{"formula": "β-Ga2O3", "sg": "C2/m", "case": "Pb on Ga's site, charge -1, on the Ga site with 6 O at 1.94 to 2.07 Å, atom: Pb with 6 O at 2.28 to 2.47 Å, part of the defect", "xc": "PBEsol ΔSCF on r2SCAN geometries", "remark": "such values missed their lab check, which had only other elements; the frozen core may make Pb's shifts too large", "Pb 4f core-level binding energy shift relative to substitutional Pb on the Ga site in charge state +1 [eV]": -2.10}